crystal; system; method; remark; result
α-cristobalite SiO2(101) surface with 4.9 single silanol groups per nm²; band of the antisymmetric deformation of CH3 bonded to Hf (2 modes per cell) at the reacting site after the step O-H* + HfCp2Me2 → O-Hf(C5H5)2Me* + CH4, 1.6 nm² supercell; r2SCAN+rVV10; "such values missed their lab check in r2SCAN+rVV10; the product may have lower forms"; "intensity-weighted average harmonic wavenumber 1447 cm⁻¹; ω_harm (D in place of H) 1050 cm⁻¹"
C-type Y2O3; zirconium replacing yttrium paired with interstitial oxygen, charge -2, C1 symmetry, local vibrational mode: the 2nd highest of 2; HSE06 at r2SCAN's lattice; "its lab check passed, but had no case like this; may lie within the host's longitudinal optical band"; harmonic frequency ω 628 cm⁻¹
GaN; manganese replacing gallium paired with the beryllium interstitial, charge +2, Cs symmetry, local vibrational mode: the highest of 7; HSE06 at r2SCAN's lattice; -; harmonic frequency ω 891 cm⁻¹
β-Si3N4(0001) (NH2: 6.0 nm⁻², NH: 6.0 nm⁻²); "band of the rock of NH2 bonded to Si (the highest in wavenumber of 3 such; one mode per cell) at the reacting site before the step N-H* + N-Hf(NH2)3* → (N)2Hf(NH2)2* + NH3 (earlier: HfCl4 binds at N-H and loses Cl as HCl, then NH3 replaces the grafted group's Cl with NH2, releasing HCl (three times)), 1.5 nm² supercell"; PBEsol; such values missed their lab check in r2SCAN+rVV10; harmonic frequency ω 966 cm⁻¹
H-terminated Si(100)-(2×1) (one H per dimer atom); "band of the bend of CH bonded to two C and Si (mixed with the bend of CH bonded to two C; C-C stretch of CH bonded to two C; the highest in wavenumber of 3 such; one mode per cell) at the reacting site after the step Si-H* + CoCp2 → Si-C5H5* + CoH(C5H5), 1.2 nm² supercell"; r2SCAN+rVV10; the product may have lower forms; "harmonic frequency ω 1230 cm⁻¹; ω_harm (D in place of H) 992 cm⁻¹"
a-InGaZnO4 (6.9 OH/nm²); band of the O-H stretch of OH bonded to Ga and In (one mode per cell) at the reacting site after the step O-SiH2(NEt2)* + H2O → O-SiH2(OH)* + HNEt2 (earlier: SiH2(NEt2)2 binds at O-H and loses NEt2 as HNEt2), 1.2 nm² supercell; r2SCAN+rVV10; "such values missed their lab check in r2SCAN+rVV10; one small patch, and a learned potential made the glass; the product may have lower forms"; "harmonic frequency ω 3807 cm⁻¹; anharmonic vibrational frequency in the Morse approximation 3620 cm⁻¹; ω_harm (D in place of H) 2772 cm⁻¹"
bare Mo(110) surface; "band of the skeletal bend at CH bonded to two C and two Mo (the lower in wavenumber of 2 such; 2 modes per cell) at the reacting site before the step C5H5* → C5H4* + H* (earlier: Cp is adsorbed alone), 1.1 nm² supercell"; r2SCAN+rVV10; such values missed their lab check in r2SCAN+rVV10; "intensity-weighted average harmonic wavenumber 564 cm⁻¹; ω_harm (D in place of H) 495 cm⁻¹"